We ran PBEsol on Rh3Mg2In (space group P-3m1) and found that its formation energy is -0.48 eV/atom.

When monoclinic Ag2CuC3N3S3 (space group Cm) (+1.2% (001) biaxial strain) is calculated with PBEsol, the calculated electronic band gap is 1.96 eV.

We ran LDA on tetragonal Ag3ZrSc2 (space group P4/mmm) and found that its formation energy is -0.22 eV/atom.

When Hg3SSeTe (space group P3m1) is calculated with PBEsol, the G_Hill is 13.75 GPa, the Hill Young's modulus E_H is 37.73 GPa, the C11 is 71.77 GPa, the C12 is 38.95 GPa, the C13 is 34.84 GPa and the C33 is 80.49 GPa.

We ran r2SCAN50 on cubic AlIrMnTa (space group F-43m) (ε_[111] = +0.75%, uniaxial) and found that its mean atomic volume is 13.9 Å³ per atom.

When Mg2Cd2ZnSe5 (space group I-4m2) is calculated with TPSSh, the calculated electronic band gap is 2.16 eV.

We ran PBEsol on Cu3Au-type InPt3 and found that its electronic DOS in a window of about ±0.2 eV centered on the Fermi energy is 0.755 states/eV per atom, its mean magnitude of the group velocity on the Fermi surface is 3.940 10⁵ m/s, its unscreened plasma energy averaged over polarisation directions is 4.954 eV and its direction-averaged ρλ is 9.369 10⁻¹⁶ Ω m².

We ran HSE06 on tetragonal BeTe (space group P4_2/mnm) and found that its mean atomic volume is 23.5 Å³ per atom.

When orthorhombic La2S2Se (space group Immm) is calculated with PBEsol, the formation energy is -2.09 eV/atom.

We ran MACE-MPA-0 (machine-learned potential) on orthorhombic Ir2LaBaGe6 (space group Amm2) and found that its mean atomic volume is 21.0 Å³ per atom.

When K2NiF4-type ZnRb2F4 is calculated with r2SCAN, the mean atomic volume is 16.7 Å³ per atom.

We ran rev-vdW-DF2 on alpha-O (space group C2/m) (under 3 GPa pressure) and found that its mean atomic volume is 13.6 Å³ per atom.

We ran MACE-MPA-0+D3(BJ) (machine-learned potential) on monoclinic AlGa2In2As2P3 (space group Cm) and found that its bulk modulus B is 78 GPa.

We ran HSE06 on tetragonal ZnCdMg2Se4 (space group P-4m2) (+2% (110) biaxial strain) and found that its calculated smallest direct gap is 2.532 eV.

We ran r2SCAN+rVV10 on tetragonal FeK2GeTe4 (space group I-42m) (uniaxial ε_[001] = +1%, ε_⊥ = 0) and found that its calculated electronic band gap is 0.17 eV.

When hexagonal GaZr2C (space group P6_3/mmc) is calculated with r2SCAN, the formation energy is -0.87 eV/atom.